At the RPBE//rev-vdW-DF2 level, the reaction Si3H8* → SiH3SiHSiH3* + H* on Si-terminated PtSi(011) (axes b < a < c) precovered with 6.3 Cl per nm² (1.58 nm² cell) (remark: the surface itself rearranges) shows a reverse barrier referenced to the products adsorbed separately of 0.55 eV and an ETS relative to the gas-phase reactant of 2.08 eV. According to RPBE//rev-vdW-DF2, CH₃OH(ads) → CH₃O(ads) + H(ads) on Mo(110) at a (CH₃)₃CN precoverage of 2.9 nm⁻² (supercell area of 1.75 nm²) has a reverse barrier referenced to the products adsorbed separately of 1.60 eV. At the optB88-vdW//rev-vdW-DF2 level, Si₃H₈* → SiH₃SiH₂* + SiH₃* on the (111) face of NiSi, Ni/Si-terminated, with 8.6 CO nm⁻² preadsorbed (supercell area of 1.16 nm²) (remark: the same calculation in rev-vdW-DF2 missed its lab check on clean surfaces' barriers; the surface itself rearranges; the layer rearranges into a higher form than its reference, and a lower one may exist; the barrier may be too high, as the path starts above the reactants' lowest state) shows a reverse barrier referenced to the products adsorbed separately of 3.30 eV. According to optB88-vdW//rev-vdW-DF2, the reaction SiH3CH3* → CH3* + SiH3* on Ru/Si-terminated CsCl-type RuSi(110) precovered with 6.2 CO per nm² (0.97 nm² cell) (remark: the same calculation in rev-vdW-DF2 missed its lab check on clean surfaces' barriers; the surface itself rearranges) has a reverse barrier referenced to the products adsorbed separately of 1.52 eV, an ETS relative to the gas-phase reactant of 0.60 eV and a transition-state destabilization relative to the clean surface, both energies referenced to the gas (positive = less stable) of 0.71 eV. According to optB88-vdW//rev-vdW-DF2, the reaction Co(CH3CH(CH3)NCHCNCH(CH3)CH3)* → Co* + CH3CH(CH3)NCHCNCH(CH3)CH3* on Co/Si-terminated CoSi(100) precovered with 12.8 Si per nm² (supercell area of 1.56 nm²) (remark: the same calculation in rev-vdW-DF2 missed its lab check on clean surfaces' barriers; the surface itself rearranges; the layer rearranges into a higher form than its reference, and a lower one may exist; the path may rise further; only an estimate, as no saddle converged) has a reverse barrier referenced to the products adsorbed separately of 1.27 eV. According to RPBE//rev-vdW-DF2, the elementary step SiF₄* → SiF₃* + F* on the Si-precovered (15.3 per nm²) Si-terminated IrSi(011) surface, axes b < a < c (supercell area of 1.57 nm²) (remark: the surface itself rearranges; the layer is metastable; DFT didn't follow the whole path) has a reverse barrier referenced to the products adsorbed separately of 2.20 eV and an ETS relative to the gas-phase reactant of 1.14 eV. At the r2SCAN+rVV10//rev-vdW-DF2 level, SiCl₄* dissociation into SiCl₃* and Cl* on the Si-terminated (112) surface of tetragonal WSi₂ with 2.4 preadsorbed O atoms per nm² (supercell area of 1.24 nm²) (remark: the same calculation in rev-vdW-DF2 missed its lab check on clean surfaces' barriers; the surface itself rearranges; the layer has a lower arrangement that the search missed; counts from the reactant's rearranged layer; the top may be too high, as its layer is in a higher form than the reactant's) shows a reverse barrier referenced to the products adsorbed separately of 2.67 eV. At the RPBE//rev-vdW-DF2 level, the dissociation of adsorbed CH₃CH₂OH to adsorbed CH₃CHOH and H on Ru(0001) with 2.5 preadsorbed acetylacetonate ligands per nm² (1.59 nm² cell, acac: acetylacetonate) shows a reverse barrier referenced to the products adsorbed separately of 0.79 eV. At the rev-vdW-DF2 level, RhCl(CO)* → RhCl* + CO* on MnP-type RhSi(011) (axes b < a < c), Si termination, 15.2 Si per nm² precoverage (supercell area of 1.58 nm²) (remark: this method missed its lab check on clean surfaces' barriers; the surface itself rearranges; the barrier may be too high, as the path starts above the reactants' lowest state) shows a reverse barrier referenced to the products adsorbed separately of 0.69 eV. At the optB88-vdW//rev-vdW-DF2 level, the dissociation of adsorbed SiH₃CH₃ into adsorbed SiH₂CH₃ and H on the Co-covered, Si-terminated CoSi₂(111) surface (5.4 Co nm⁻²) (supercell area of 1.12 nm²) (remark: the same calculation in rev-vdW-DF2 missed its lab check on clean surfaces' barriers; the saddle has no imaginary mode on a rigid slab) shows a reverse barrier referenced to the products adsorbed separately of 0.47 eV and an ETS relative to the gas-phase reactant of -1.74 eV. At the r2SCAN+rVV10//rev-vdW-DF2 level, the SiH₂I₂* → SiHI₂* + H* step on Si-terminated TaSi₂(10-12) at a CH₃O precoverage of 7.9 nm⁻² (supercell area of 1.53 nm²) (remark: the same calculation in rev-vdW-DF2 missed its lab check on clean surfaces' barriers; the surface itself rearranges; the layer rearranges into a lower form than its reference; the layer has a lower arrangement that the search missed; counts from the reactant's rearranged layer; the top may be too high, as its layer is in a higher form than the reactant's; the search may have missed a lower arrangement of the layer; may include a further rebuilding of the surface) shows a reverse barrier referenced to the products adsorbed separately of 1.80 eV. According to RPBE//rev-vdW-DF2, the reaction SiH2I2* → SiHI2* + H* on Si-terminated tetragonal MoSi2(112) precovered with 6.5 Br per nm² (1.24 nm² cell) (remark: the surface itself rearranges; the layer rearranges into a higher form than its reference, and a lower one may exist; the layer has a lower arrangement that the search missed) has a reverse barrier referenced to the products adsorbed separately of 1.45 eV. According to RPBE//rev-vdW-DF2, the dissociation of adsorbed SiHCl₃ into adsorbed SiHCl₂ and Cl on the I-covered, Si-terminated Mo₃Si(110) surface (5.9 I nm⁻²) (supercell area of 1.35 nm²) (remark: an adsorbed state may be short-lived; the layer rearranges into a higher form than its reference, and a lower one may exist; only an estimate, as no saddle converged) has a reverse barrier referenced to the products adsorbed separately of 0.28 eV. At the rev-vdW-DF2 level, HI* → H* + I* on F-precovered Ir(111) (13.6 F/nm²) (supercell area of 1.03 nm²) (remark: this method missed its lab check on clean surfaces' barriers) shows a reverse barrier referenced to the products adsorbed separately of 0.80 eV. According to r2SCAN+rVV10//rev-vdW-DF2, the splitting of adsorbed O₂ into 2 oxygen adatoms on the (211) surface of rhodium precovered with 1.7 ethylcyclopentadienyl ligands per square nanometer (supercell area of 1.78 nm²) (remark: the same calculation in rev-vdW-DF2 missed its lab check on clean surfaces' barriers; the slab's lower magnetic state isn't used) has a reverse barrier referenced to the products adsorbed separately of 3.02 eV. At the r2SCAN+rVV10//rev-vdW-DF2 level, the dissociation of adsorbed HCN into adsorbed CN and H on Al/Ir-terminated IrAl(110) with 15.6 preadsorbed Al atoms per nm² (supercell area of 1.02 nm²) (remark: the same calculation in rev-vdW-DF2 missed its lab check on clean surfaces' barriers; the surface itself rearranges) shows a reverse barrier referenced to the products adsorbed separately of 0.66 eV.